the reaction HCOOH* → CHOH* + O* on Rh(211) precovered with 9.4 CO per nm², 1.07 nm² cell
functional: rev-vdW-DF2
remark: the barrier may be too high, as the path starts above the reactants' lowest state
O-C distance in the transition state (breaking bond): 2.09 Å
magnitude of the transition state's imaginary frequency (rigid slab): 138 cm-1
net Bader charge on the adsorbate in the transition state: -0.41 e
zero-point correction to the forward barrier: -0.07 eV